H absorbed interstitially just under the (110) surface of Rh (1.6 H/nm², most stable site at a depth of 2.15–4.3 Å) was studied in rev-vdW-DF2 (remark: this method missed its lab check on pure metals), where its incorporation energy of H with μ_H = ½ E(H2) (gas-phase molecule, negative if exothermic) equals 0.36 eV and its energy referenced to hydrogen adsorbed on the surface equals 0.77 eV.
2H-WS2 (P63/mmc) with Ta on 3.12% of the W sites (5.7×10²⁰ cm⁻³) (bulk layered crystal, periodic array of neutral dopants, at the undoped r2SCAN+rVV10 lattice) was studied in r2SCAN+rVV10 (remark: not checked against measurements), where its average relative lattice constant change expected on relaxing the supercell equals -0.067 %, its Δc/c upon cell relaxation equals -0.677 %, its lattice strain perpendicular to the c axis upon cell relaxation equals 0.238 %, its ratio of linear lattice strain to dopant concentration, ε/N equals -1.16 Å3 and its calculated strain-induced band-gap shift (dopant lattice strain only) equals -0.038 eV.
a regular Al-O bond near the interface of amorphous Al2O3 on bixbyite In2O3(001) (0.4 Å into the amorphous Al2O3 from interface 1, total charge 0, reaction: Al-O + H2O → Al-OH + H-O) was studied in HISS (remark: one path at one site in one model; the bonds that change differ from those named; an end point may not be fully relaxed; not checked against measurements), where its E_TS − E(site⁰) − E(H2O, gas) equals 1.50 eV and its energy of the final state with respect to the neutral site plus free H2O equals 0.60 eV.
The P(Si)-V(N) complex in β-N4Si3 (charge -1, spin 1/2, on the N site with 3 Si at a mean 1.74 Å, about C1 symmetry, nucleus: Si with 4 N at 1.73 to 1.74 Å, 3.14 Å from the atom with the most spin) was studied in HSE06 hybrid DFT (remark: this charge is never the stable one; the isotropic part lacks core polarization), where its ²⁹Si A-tensor principal component of least magnitude equals -33.0 MHz, its ²⁹Si A-tensor principal component of second-largest magnitude equals -33.3 MHz and its ²⁹Si principal hyperfine coupling constant of largest magnitude equals -38.7 MHz.
Within r2SCAN+rVV10, Au_2 on clean tetragonal W2N(001) (β-Mo2N structure) (putative global minimum, unreacted with the surface) (remark: this method missed its lab check; the slab's magnetism may be an artefact; the surface is metastable, as it has a lower form) is found to have a per-atom dissociation energy of the supported cluster into isolated adatoms of -0.52 eV, a reaction energy for cluster(N) → cluster(N−1) + isolated adatom, all adsorbed of -1.04 eV, an E_form per atom (vs. bulk metal) of 0.11 eV and an E_b/n relative to isolated gas-phase atoms (positive = bound) of 3.70 eV.
Within RPBE//rev-vdW-DF2, cyclic C(CC)CHCHC(CO)CHCH adsorbed on the Ru(10-11) surface (remark: the same calculation in rev-vdW-DF2 missed its lab check) is found to have a reaction energy to form it from the gases CH4, H2O and H2 of 11.50 eV.
Within rev-vdW-DF2, CH2NH(a) → CH2(a) + NH(a) at the Al-terminated RuAl(100) surface is found to have a C–N distance in the transition state, breaking bond of 2.56 Å, a magnitude of the imaginary frequency at the transition state in the rigid-slab approximation of 251 cm-1, a q_Bader(ads) at the TS of -2.11 e and a ΔZPE‡ (forward) of -0.14 eV.
CHCHC* → CHC* + CH* on Si-terminated tetragonal WSi2(112) was studied in r2SCAN+rVV10//rev-vdW-DF2 (remark: not checked against measurements; the surface itself rearranges), where its reaction energy with each species adsorbed separately equals -0.03 eV.
the gas-phase reaction Al(CH3)2Cl → Al(CH2)Cl + CH4 was studied in rev-vdW-DF2//PBE0-D3(BJ) (remark: the same calculation in ωB97M-V missed its lab check on main-group barriers), where its activation enthalpy at 298 K (one step) equals 303.1 kJ/mol.
Within optB88-vdW on rev-vdW-DF2 geometries, an ordered monolayer of the alkene C4H8 (Ge-H* + R-CH=CH2 → Ge-CH2CH2R*, R = ethyl) on H-terminated Ge(100)-(2×1) (one H per dimer atom) (molecular coverage 3.13 nm⁻², 1 per periodic cell) (remark: this kind of calculation missed its lab check; such changes were mostly too negative) is found to have a Φ_coated − Φ_uncoated (step in E_vac at zero band bending) of -0.66 eV.
The initial uptake of Mo(CO)6 with no inhibitor on Mo(110) (clean) vs. a-TiO2 (4.1 OH nm⁻²) (gas-phase precursor at a pressure of 10 Pa) was studied in transition-state theory on rev-vdW-DF2//r2SCAN+rVV10 (no better than guessing on published processes) (remark: this method missed its lab check on sticking probabilities; first steps on ideal surfaces, not a film's selectivity; one patch of a glass that a learned potential made; this approach missed its lab check on selectivity; uptake on Mo(110) may be too high), where its log10 of the uptake selectivity for Mo(110) over TiO2 (ratio of rates) at 150 °C equals 14.4, its log10 of the uptake selectivity for Mo(110) over TiO2 (ratio of rates) at 250 °C equals 12.4 and its log10 of the uptake selectivity for Mo(110) over TiO2 (ratio of rates) at 350 °C equals 11.1.
Within rev-vdW-DF2, CCCCC* dissociation into CCCC* and C* on the Al/Ni-terminated NiAl(110) surface is found to have a C–C distance at the transition state (breaking bond) of 2.02 Å, a magnitude of the imaginary frequency at the transition state in the rigid-slab approximation of 358 cm-1, a q_Bader(ads) at the TS of -3.42 e and a ΔZPE‡ (forward) of -0.03 eV.
the gas-phase dissociative electron attachment e⁻ + MnMe → Mn + CH3⁻ was studied in ωB97M-V//ωB97X-D3(BJ) (remark: not checked against measurements; a ground state's spin is unsure), where its thermochemical reaction threshold ΔE(0 K) equals 1.13 eV.
Within r2SCAN meta-GGA, an O vacancy with added 2 F near the interface of amorphous Al2O3 on amorphous InGaZnO4 (2.4 Å into the amorphous InGaZnO4 from interface 1) (remark: one site in one model; shallow levels aren't counted) is found to have a stable charge state across the a-InGaZnO4 band gap of 0.00 e.
Within RPBE, C in the asymmetric 52.2° Σ75 (3 -4 0)/(2 -11 10) boundary of a bcc W bicrystal (lowest-energy solute arrangement identified, 2.66 per nm²) (remark: not checked against measurements) is found to have a Ē_seg per solute atom from the most stable bulk W site, negative if bound of -2.42 eV.
Within HSE06-D3(BJ)//r2SCAN+rVV10, the etch step (*Si)(*SiF)2SiF + HF(g) → (*SiF)2SiF2 + *SiH (HF breaking the Si-Si back bond) on (110) surface of silicon with every outermost atom terminated by a single fluorine atom (1.25 nm² slab model) (remark: its k-points omit Γ, so the gap may be too wide) is found to have a calculated thin-slab energy gap before the reaction step, taking surface states into account of 2.43 eV, a pre-reaction highest occupied energy level of the slab with respect to vacuum of -7.38 eV, a position of the slab's lowest empty level prior to reaction, with the vacuum level set to zero of -4.95 eV, a calculated band gap of the thin slab at the transition state, including surface states of 2.45 eV and a calculated gap between the highest occupied and lowest unoccupied levels of the thin slab with adsorbed products, including surface states of 2.47 eV.
Within transition-state theory on RPBE with rev-vdW-DF2's prefactor, an adsorbed Ti monomer on clean θ-TaN(0001) (Ta-terminated) (remark: the same calculation in r2SCAN+rVV10 missed its lab check on barriers) is found to have a rate constant k_hop(25 °C) per path, easiest direction of 1.6e+09 s⁻¹, a rate constant k_hop(100 °C) per path, easiest direction of 6.9e+09 s⁻¹, a rate constant k_hop(250 °C) per path, easiest direction of 3.8e+10 s⁻¹ and a rate constant k_hop(400 °C) per path, easiest direction of 9.6e+10 s⁻¹.
Within transition-state theory on ωB97M(2)//PBE0-D3(BJ), the gas-phase reaction Si(vinyl)(OMe)3 → SiH(OMe)3 + C2H2 (remark: not checked against measurements) is found to have a common logarithm of the unimolecular rate coefficient in the high-pressure limit (s⁻¹), 200 °C of -29.5, a common logarithm of the unimolecular rate coefficient in the high-pressure limit (s⁻¹), 300 °C of -22.0 and a common logarithm of the unimolecular rate coefficient in the high-pressure limit (s⁻¹), 400 °C of -16.7.
An O atom (bonded to 2 In and 1 Ga; 3.09 Å from the defect) at interstitial H (charge +1; as a hydroxyl; nearest metals Ga at 2.3 Å, In at 2.8 Å, In at 2.9 Å, In at 3.2 Å and In at 3.3 Å) in amorphous InGaZnO4 of low density (5.53 g/cm³) was studied in r2SCAN meta-GGA (remark: such values missed their lab check; a learned potential made the glass; the sign means little, as η is near 1), where its electric quadrupole coupling constant C_Q of the O-17 nucleus equals 4.59 MHz and its electric field gradient asymmetry parameter equals 0.91.
Within LAK + defect scattering theory, Ti(Nb) in NbSi2 (P6222, hexagonal) (remark: not checked against measurements) is found to have an orientationally averaged specific residual resistivity (dilute limit) of 11.0 μΩ cm per at.%.
Within ωB97X-D3(BJ), the gas-phase oxidative addition Ir(EtCp) + HCl → IrH(EtCp)Cl is found to have a q_Hirshfeld(Ir) in the product of 0.14 e.
The reaction Cl* + H* → HCl(g) (recombinative desorption) at the two atoms of one dimer (Ge-Cl and Si-H) on Ge(001)-(2×1):H surface, apart from the reacting sites (lateral cell area of 2.56 nm²) was studied in RPBE//r2SCAN+rVV10 (remark: not checked against measurements), where its ΔE_rxn (separated products) equals 1.82 eV, its reaction energy, final state = products on the surface before desorption equals 1.99 eV and its desorption energy of the volatile product equals -0.17 eV.
Au-site Ge at the energy barrier top for 1/6[11-2] shear on (111) in Au (Fm-3m, cubic) was studied in PBEsol on r2SCAN geometries (remark: not checked against measurements), where its ΔE_seg (site adjacent to the fault plane, nearest position, negative = segregation favored) equals -0.070 eV.
Within r2SCAN+rVV10, one Mo adatom on strained Cu(111) (ε_xx = ε_yy = +1.5%) (remark: this method missed its lab check on metal adatoms) is found to have an adatom adsorption energy E_ads (gas-phase atom as zero, negative if bound) of -2.532 eV.
Within binary-encounter-Bethe (BEB) theory on Hartree-Fock orbitals with an ωB97M-V threshold, gaseous InCl3(NH3) (name: amminetrichloroindium) (remark: not checked against measurements) is found to have an ionization rate constant K_iz for Maxwellian electrons at T_e = 2 eV of 3.1e-16 m³/s, an ionization rate constant K_iz for Maxwellian electrons at T_e = 3 eV of 3e-15 m³/s, an ionization rate constant K_iz for Maxwellian electrons at T_e = 5 eV of 2.1e-14 m³/s and an ionization rate constant K_iz for Maxwellian electrons at T_e = 10 eV of 1.1e-13 m³/s.
Within HSE06 ΔSCF on r2SCAN+rVV10 geometries, a surface O atom (bonded to H and 2 Hf, and to Hf of the adsorbate; 0.5 Å below the adsorbate-free surface's top heavy atom) beside reacted HfBr4 (split into Br3Hf (on Hf and O) and Br (on Hf)) on hydroxylated monoclinic HfO2(-111) surface (2.3 terminal OH/nm², 2.3 bridging OH/nm²) (θ = 0.76 nm⁻²) (remark: its lab check passed, but had no case like this; other products may be lower) is found to have an O 1s core-electron binding energy (CEBE) from the adsorbate-free substrate's vacuum level on a scale anchored to one measured line of 537.52 eV and a ΔBE(O 1s) vs. the substrate peak of 2.32 eV.
Within CCSD(T)//ωB97X-D3(BJ), the gas-phase dissociative electron attachment e⁻ + InMe2(OMe) → InMe(OMe) + CH3⁻ (remark: not checked against measurements) is found to have a thermochemical reaction threshold ΔE(0 K) of 2.60 eV.
Within r2SCAN+rVV10//rev-vdW-DF2, CH2CHC adsorbed on TiN(100) exposing both N and Ti atoms (remark: the same calculation in rev-vdW-DF2 missed its lab check) is found to have a formation energy referenced to gas-phase CH4 and H2 of 4.70 eV.
Experiment gives Al2O3 (R-3c) a = 4.759, c = 12.989 Å (α, corundum (ruby), single crystal, ruby, about 0.05% Cr2O3). alpha-Al2O3 was studied in r2SCAN meta-GGA, where its a-axis length equals 4.754 Å and its unit cell dimension c equals 12.980 Å.
B on Ga's site next to B on Ga's site in wurtzite GaN (P63mc) (charge +1, spin 1/2, about C1 symmetry) was studied in PBEsol on HSE06 geometries, where its combined contribution of all boron atoms to the net spin magnetisation equals 0.00 electrons, its combined contribution of all gallium atoms to the net spin magnetisation equals 0.01 electrons and its combined contribution of all nitrogen atoms to the net spin magnetisation equals 0.99 electrons.
Within rev-vdW-DF2, Ta(CH3)3Cl_ads → Ta(CH3)3_ads + Cl_ads on aluminum-terminated Al3Ta(110) (remark: this method missed its lab check) is found to have an intrinsic activation energy of the surface step, from the adsorbed reactant of 0.52 eV.
the unimolecular decomposition of AlO(OH)(g) to Al(OH)(g) and O(g) was studied in ωB97M-V//ωB97X-D3(BJ) (remark: not checked against measurements), where its bond strength (BDE, 0 K) equals 4.20 eV.